Crystal, Symmetry, Case, Theory, Minimum optical phonon frequency ω_min at the Γ point (imaginary modes negative) [cm⁻¹]
Pb4Se2SnTe3, "R3m, no. 160", under biaxial strain of -3% in the (0001) plane, PBEsol, 34.16
CuSn2, "Fm-3m, no. 225", in the IrSn2 lattice, SevenNet-0 (machine-learned potential), 96.39
CdIn2O4, "P-42m, no. 111", -, HSE06, 81.17
Cd2HgS2Te, "Imm2, no. 44", "ε_biax = +3% in the (010) plane, all other strains zero", Stillinger-Weber (force field), 67.35